With LC-ωPBE, we obtain for a Si dangling bond (backed by three C) near the interface of Al2O3 on 4H-SiC(0001) (0.8 Å into the 4H-SiC from interface 1, the Si face, (0001), of 4H-SiC against Al2O3, total charge 0, reaction: Si• + H2O → Si-OH + H) (remark: one path at one site in one model; an end point may not be fully relaxed; more than one step, with one saddle converged; not checked against measurements) an energy of the transition state relative to the neutral dangling bond alone and H2O in the gas of 0.70 eV.
With r²SCAN, we obtain for a Ge dangling bond backed by two O and one Ge near the GeO2/Ge(001) interface (model 2) (1.1 Å into the amorphous GeO2 from interface 1, total charge 0, reaction: Ge• + H2O → Ge-OH + H) (remark: one path at one site in one model; the released atom ends up bonded, not free; an end point may not be fully relaxed; more than one step, with one saddle converged; not checked against measurements) an energy of the transition state relative to the neutral dangling bond alone and H2O in the gas of 1.26 eV.
Calculations on a Si dangling bond (backed by three Si, a centre of the Pb family) near the interface of Si(110) surface covered with SiO2 (0.7 Å into the Si from interface 2, total charge 0, reaction: Si• + H2O → Si-OH + H) with HSE (remark: one path at one site in one model; the bonds that change differ from those named; the released atom ends up bonded, not free; not checked against measurements) yield an energy of the transition state relative to the neutral dangling bond alone and H2O in the gas of 1.33 eV.
Calculations on the AsGaIn≡As• defect near the interface of Al2O3 on As-ended In0.5Ga0.5As(001) (1.4 Å into the In0.5Ga0.5As from interface 2, the lower As-terminated (001) face of In0.5Ga0.5As against Al2O3, total charge 0, reaction: among the atoms of As• + H2O, a step that breaks O-H and forms As-H) with HSE (remark: one path at one site in one model; a more direct path may be much lower; not checked against measurements) yield an energy of the transition state relative to the neutral dangling bond alone and H2O in the gas of -0.47 eV.